Crystal, Symmetry, System, Method, Result
RbPtO6I, P312, "+1.6% biaxial strain in the (11-20) plane, other dimensions held", vdW-DF, ΔE vs. the undeformed cell 2.338 meV per atom; average of the two in-plane principal stresses (tension taken as positive) 1.600 GPa
AsGa2InSb2, "P3m1, #156", -4.5% biaxial strain parallel to (10-10), HSE06, ΔE vs. the undeformed cell 41.17 meV per atom; average of the two in-plane principal stresses (tension taken as positive) -5.327 GPa
cubic MnZrF6, Fm-3m, -1% biaxial strain in the (001) plane, PET-OMat-S (machine-learned potential), ΔE vs. the undeformed cell 2.069 meV per atom; average of the two in-plane principal stresses (tension taken as positive) -1.900 GPa
Ga2MgSe3Te, "P1, #1", uniaxial strain ∥ [010]: +0.75%, PBEsol, "ΔE vs. the undeformed cell 0.144 meV per atom; uniaxial stress (+ tensile, − compressive) 0.231 GPa"
anatase titanium dioxide, -, "+1.5% strain along the [100] axis, no transverse cell relaxation", Buckingham (force field), "ΔE vs. the undeformed cell 3.392 meV per atom; uniaxial stress (+ tensile, − compressive) 6.174 GPa"
perovskite lanthanum indate, -, uniaxial strain ∥ [100]: -1.5%, r2SCAN, "ΔE vs. the undeformed cell 1.573 meV per atom; uniaxial stress (+ tensile, − compressive) -2.368 GPa"
bromellite (beryllium oxide), -, "-2.25% strain along the [0001] axis, no transverse cell relaxation", WC, "ΔE vs. the undeformed cell 5.582 meV per atom; uniaxial stress (+ tensile, − compressive) -11.01 GPa"
Hg4Se2Te5Zn3, "R3m, #160", +0.8% biaxial strain parallel to (11-20), PET-OMAD-S (machine-learned potential), ΔE vs. the undeformed cell 0.933 meV per atom; average of the two in-plane principal stresses (tension taken as positive) 0.611 GPa
AlAsInP, "Pmm2, #25", "-3.6% equibiaxial strain in (010), other strain components zero", r2SCAN, ΔE vs. the undeformed cell 36.72 meV per atom; average of the two in-plane principal stresses (tension taken as positive) -7.230 GPa
Al6Si5, "R-3c, #167", -2.4% biaxial strain parallel to (0001), r2SCAN, ΔE vs. the undeformed cell 12.18 meV per atom; average of the two in-plane principal stresses (tension taken as positive) -4.319 GPa
SiTe2, Ibam, +0.75% biaxial strain in the (001) plane, vdW-DF3-opt1, ΔE vs. the undeformed cell 0.339 meV per atom; average of the two in-plane principal stresses (tension taken as positive) 0.205 GPa
silver aluminum selenide (AgAlSe2), "P-4m2, #115", "+1.5% equibiaxial strain in (001), other strain components zero", r2SCAN, ΔE vs. the undeformed cell 4.153 meV per atom; average of the two in-plane principal stresses (tension taken as positive) 1.798 GPa
Be2SSe, "P-4m2, #115", +1% biaxial strain parallel to (100), PBEsol, ΔE vs. the undeformed cell 1.646 meV per atom; average of the two in-plane principal stresses (tension taken as positive) 1.927 GPa
nickel monosilicide (NiSi), "Pmmn, #59", sheared by +2.25% between the [001] and [010] axes, PET-OMat-S (machine-learned potential), ΔE vs. the undeformed cell 2.066 meV per atom; τ 2.581 GPa
zinc-blende BeSe, F-43m, -1.2% biaxial strain in the (111) plane, LAK, ΔE vs. the undeformed cell 3.180 meV per atom; average of the two in-plane principal stresses (tension taken as positive) -2.448 GPa
cubic Laves phase Cr2Nb, -, uniaxial strain ∥ [001]: -1.6%, PET-OMat-S (machine-learned potential), "ΔE vs. the undeformed cell 1.901 meV per atom; uniaxial stress (+ tensile, − compressive) -2.648 GPa"
Al3C2GaO2, "Fmm2, #42", uniaxial strain ∥ [010]: +1.6%, PBEsol, "ΔE vs. the undeformed cell 1.876 meV per atom; uniaxial stress (+ tensile, − compressive) 3.264 GPa"
Cl6K2LaRb, "R3, #146", "+4.5% strain along the [0001] axis, no transverse cell relaxation", PBEsol, "ΔE vs. the undeformed cell 3.512 meV per atom; uniaxial stress (+ tensile, − compressive) 0.706 GPa"
C54 Al2Ru, -, -2% biaxial strain parallel to (001), PET-MAD-S 1.6 (machine-learned potential), ΔE vs. the undeformed cell 12.15 meV per atom; average of the two in-plane principal stresses (tension taken as positive) -7.421 GPa
Ti2Ag, I4/mmm, -1% uniaxial strain along [100], MACE-MPA-0 (machine-learned potential), "ΔE vs. the undeformed cell 0.803 meV per atom; uniaxial stress (+ tensile, − compressive) -1.496 GPa"
Al2AsInP2, "I-4m2, #119", uniaxial strain ∥ [110]: -1.2%, r2SCAN, "ΔE vs. the undeformed cell 0.799 meV per atom; uniaxial stress (+ tensile, − compressive) -0.911 GPa"
BrI2La, "Cmcm, #63", +3% biaxial strain parallel to (010), r2SCAN+D3(BJ), ΔE vs. the undeformed cell 13.20 meV per atom; average of the two in-plane principal stresses (tension taken as positive) 1.796 GPa
Al2PSb, R3m, -3% biaxial strain in the (10-10) plane, PBEsol, ΔE vs. the undeformed cell 18.91 meV per atom; average of the two in-plane principal stresses (tension taken as positive) -4.129 GPa
Al3GaO4, P1, -1.2% uniaxial strain along [001], r2SCAN, "ΔE vs. the undeformed cell 0.937 meV per atom; uniaxial stress (+ tensile, − compressive) -1.682 GPa"
wurtzite-derived zinc silicon nitride, -, sheared by +1.8% between the [001] and [100] axes, PBEsol, ΔE vs. the undeformed cell 0.984 meV per atom; τ 1.708 GPa
γ-germanium telluride, "Pnma, #62", +3% biaxial strain parallel to (001), rVV10, ΔE vs. the undeformed cell 10.23 meV per atom; average of the two in-plane principal stresses (tension taken as positive) 1.719 GPa
aluminum antimonide (AlSb), "F-43m, #216", sheared by +1.5% between the [110] and [001] axes, PET-OMAD-S (machine-learned potential), ΔE vs. the undeformed cell 0.772 meV per atom; τ 0.571 GPa
LiPSr, "P-6m2, #187", +2.4% biaxial strain parallel to (11-20), CHGNet 0.3.0 (machine-learned potential), ΔE vs. the undeformed cell 4.571 meV per atom; average of the two in-plane principal stresses (tension taken as positive) 1.252 GPa
rhombohedral barium titanate, -, "+3% equibiaxial strain in (10-10), other strain components zero", mBEEF, ΔE vs. the undeformed cell 15.30 meV per atom; average of the two in-plane principal stresses (tension taken as positive) 6.142 GPa
BaBiO6Pt, "P312, #149", "+1% strain along the [11-20] axis, no transverse cell relaxation", MACE-MPA-0 (machine-learned potential), "ΔE vs. the undeformed cell 0.735 meV per atom; uniaxial stress (+ tensile, − compressive) 1.361 GPa"
Ba3Hf2O7, I4/mmm, +1.5% biaxial strain in the (100) plane, r2SCAN+D3(BJ)-ATM, ΔE vs. the undeformed cell 6.256 meV per atom; average of the two in-plane principal stresses (tension taken as positive) 4.100 GPa
As3Ba, "C2/m, #12", +0.8% biaxial strain parallel to (001), HSE06, ΔE vs. the undeformed cell 0.871 meV per atom; average of the two in-plane principal stresses (tension taken as positive) 0.634 GPa